Calculated properties

Calculations on Ga₆Al₂TeSe₇ (P3m1) (+0.5% isotropic strain within the (101̄0) plane) with HSE06@PBE yield a calculated energy band gap of 1.16 eV.
Calculations on Mg2ZnO3 (P-3m1) with WC yield a calculated energy band gap of 3.08 eV.
Calculations on SnSiGe₂ (P3m1) (+2% isotropic strain within the (0001) plane) with PET-OMAD-S (machine-learned potential) yield an atomic volume of 25.5 Å3/atom.
Calculations on Al₂SeS (P6̄m2) with PBE+D3(BJ) yield an effective mass of electrons of 0.68 m_0.
Calculations on NbV (Cmmm) (+0.75% shear strain between [100] and [001]) with MACE-MPA-0 (machine-learned potential) (remark: without LO-TO splitting) yield a highest phonon wavenumber at q = 0 (without LO–TO splitting) of 192 1/cm.
With DFT (PBE), we obtain for Hf3V2N5 (Immm) an atomic volume of 10.8 Å3/atom.
With DFT (PBEsol), we obtain for NiB (Cmcm) (+1.5% uniaxial strain along [001]) a density of states within about 0.2 eV of the Fermi energy of 0.283 states/eV per atom, an average band velocity magnitude at E_F of 4.877 10⁵ m/s, a total energy per atom referenced to zero strain of 1.509 meV/atom and a uniaxial stress (tension positive) of 4.104 GPa.
With HSE06 hybrid DFT, we obtain for SnMgO₂ (Imma) a calculated lowest direct band-gap energy E_dir of 2.906 eV.
Calculations on Mg₂CaHgO₄ (R3m) (at a pressure of 20 GPa) with r2SCAN+D3(BJ) (remark: doubtful) yield a hole effective mass m_h* harmonically averaged over directions of 1.935 m_0.
Calculations on R8 Ge (-2.25% isotropic strain within the (112̄0) plane) with DFT (PBEsol) yield a lattice parameter c of 5.728 Å, a mass per unit volume of 6.043 g/cm³, an avg. NN distance r_NN of 2.463 Å, a minimum distance from Ge to its nearest neighbors of 2.456 Å, a maximum first-shell Ge–neighbour separation r_max of 2.520 Å and a strain perpendicular to the (112̄0) plane of 1.478 %. When unstrained Ge (α, Fd-3m) is measured, the density is 5.32 g/cm³.
Calculations on a 2D slab of CoCl₂ (biaxially strained in plane by +2.4%) with LDA (VWN)+U yield a magnetization M of 1.00 Bohr magnetons per atom.
With DFT (PBE), we obtain for Zr₂NbC₃ (Immm) (in the Ta₂NbC₃ lattice) a calculated energy band gap of 0.00 eV.
With revTPSS, we obtain for LiMo₃O₄ (Cmmm) (at a pressure of 20 GPa) an atomic volume of 8.9 Å3/atom.
Calculations on KYZr₂O₆ (P4/mmm) with HSE06@PBE yield a calculated energy band gap of 4.59 eV.
With PET-OMAD-S (machine-learned potential), we obtain for Li2CdZnP2 (R3m) (-1% biaxial strain in the (0001) plane) an atomic volume of 16.5 Å3/atom.
With DFT (PBEsol), we obtain for Hf3TeSSe4 (Cm) a mass per unit volume of 7.376 g/cm³, an avg. NN distance r_NN of 2.621 Å, a lattice parameter a of 6.438 Å, a b of 11.16 Å, a lattice parameter c of 6.339 Å and a lattice angle β of the conventional cell of 91.19 degrees.